CoCu4Ni (P3m1, #156); EAM (force field); Hill shear modulus: 58.53 GPa; Young's modulus E in the Hill approximation: 154.1 GPa; elastic stiffness c11: 246.7 GPa; elastic stiffness c12: 102.1 GPa; elastic stiffness c13: 78.23 GPa; elastic stiffness c33: 248.5 GPa
InAu2SnBi (C2/m), (010) surface, 4.4 Å film; DFT-LDA; calculated band gap E_g: 0.00 eV
PtTe (R-3m, #166), Pt-site Ca (Ca_Pt), Ca doping level: 3.85%; r2SCAN+rVV10; density of states within about 0.4 eV of the Fermi energy: 0.456 states/eV per atom
barium hexafluorotitanate (BaTiF6) (R-3m, #166), (11-20)-oriented surface, 14.8 Å thick; DFT (PBEsol); calculated min. direct gap: 4.553 eV
LaSe5Y4 (R-3m, #166), neutral interstitial H (H_i), supercell of 30 atoms; HSE06 hybrid DFT; density of states within about 0.4 eV of the Fermi energy: 0.402 states/eV per atom
CsRbAuCl (R3m), (11-20) surface, 9.6 Å film; HSE06 hybrid DFT; surface energy σ: 0.17 J/m²
Ag2Au5 (C2/c, #15), (110)-oriented surface, 9.3 Å thick; HSE06 hybrid DFT; calculated band gap E_g: 0.00 eV
C2GaO2ScY2 (P2/m, #10); DFT (PBEsol); average volume per atom: 14.4 Å^3/atom
AgAl3Ga4 (C2/m, #12), (010)-oriented surface, 5.8 Å thick; mBEEF (remark: doubtful: it includes the strain energy of another functional's geometry); surface energy σ: 0.67 J/m²
CuHg2Mg15Rh3 (C2/m, #12); DFT-LDA (remark: doubtful: it includes the strain energy of another functional's geometry); heat of formation: -0.22 eV per atom
C4Hf5N (C2/m, #12), (100)-oriented surface, 9.4 Å thick; r2SCAN meta-GGA; average nearest-neighbour interatomic distance: 2.160 Å; z_max − z_min of the slab's atomic positions: 8.055 Å; minimum distance between any two atoms: 2.077 Å
CdRbSe2Tl (C2/m, #12); DFT (PBEsol); conduction-band effective mass: 0.59 m0
Ag6La5Sr, slab model of the (010) surface, film thickness ~8 Å, {110}-oriented with respect to the parent cubic axes, Cu in place of the outermost Ag; DFT (PBEsol); WF: 2.84 eV
CuGaIrZn, slab model of the (100) surface, approx. thickness 10 Å, Ag instead of the outermost Cu; r2SCAN meta-GGA (remark: doubtful); density of states within about 0.2 eV of the Fermi energy: 0.375 states/eV per atom
CuPt2Zn (R-3m, #166); optB88-vdW (remark: doubtful: it includes the strain energy of another functional's geometry); heat of formation: -0.27 eV per atom
S3Sn2Te, neutral vacancy on the S sublattice (V_S) (site 1 of 2) in a sheet, supercell of 36 atoms; DFT (PBEsol); WF: 5.06 eV
cobalt(II) selenide (CoSe), Se-site As (As_Se) in a sheet, 1 out of 18; r2SCAN meta-GGA; WF: 4.52 eV
Al3As2Sb (P63mc, #186), As-site Sn (Sn_As) (site 1 of 2), 1 out of 16; DFT (PBEsol) (remark: doubtful: the k-mesh, or the interpolation on it, may be too coarse); cell spin magnetic moment: 0.421 μB; maximum spin magnetic moment on a single atom: 0.037 μB
InPt4Sc3 (R-3m, #166), (10-10)-oriented surface, 5.3 Å thick; r2SCAN meta-GGA; surface energy σ: 1.36 J/m²
HfO8Ti2V, slab model of the (001) surface, roughly 10 angstroms thick, using the ordered phase's crystallographic axes, outermost oxygen atoms replaced by selenium; HSE06 hybrid DFT; magnetic moment: 0.15 μB/atom
In2IrMg4Pt (P-6m2, #187), (11-20)-oriented surface, 11.5 Å thick; r2SCAN meta-GGA; average nearest-neighbour interatomic distance: 2.677 Å; z_max − z_min of the slab's atomic positions: 9.862 Å; minimum distance between any two atoms: 2.576 Å
CoPt3Se6 (R-3, #148); rVV10 (remark: doubtful: it includes the strain energy of another functional's geometry); heat of formation: -0.16 eV per atom
Mo4IrPt2Ni (Amm2); r2SCAN meta-GGA; density of states within about 0.4 eV of the Fermi energy: 0.858 states/eV per atom
Ru3Si2Ta (P4/mmm, #123); PET-OMat-S (machine-learned potential); B_0: 241 GPa
beta-strontium hafnium sulfide, Sr-site Pb (Pb_Sr), 1 out of 8; MACE-MPA-0 (machine-learned potential); substitution energy E_sub: 3.65 eV
S3Se3TiZr2, two-dimensional (2D) nanosheet; TM; E_vac − E_CBM: 5.38 eV
BeCd2SeTe2 (I-4m2, #119); r2SCAN meta-GGA; a-axis lattice constant: 4.273 Å; cell length c: 18.82 Å
Ag2HgSnSe4 (Pmn21), Bi substituting for Ag, 1 in 8; HSE06 hybrid DFT; calculated largest spacing between adjacent energy levels near the Fermi level: 0.841 eV; calculated HOMO-LUMO gap: 0.841 eV
InN3Sc2 (Pmmm, #47), In-site Zn (Zn_In), 1 out of 4; r2SCAN meta-GGA; substitution energy E_sub: 1.12 eV
Ag4Al5 (I4/mmm), (100) surface, 8.6 Å film; HSE06 hybrid DFT (remark: doubtful: it includes the strain energy of another functional's geometry); surface energy σ: 0.80 J/m²
Mo3S6Se2Ti (Pmm2, #25); OFR2; density of states within about 0.4 eV of the Fermi energy: 0.354 states/eV per atom
N3Y4 (R-3m, #166); DFT-LDA; density of states within about 0.2 eV of the Fermi energy: 0.224 states/eV per atom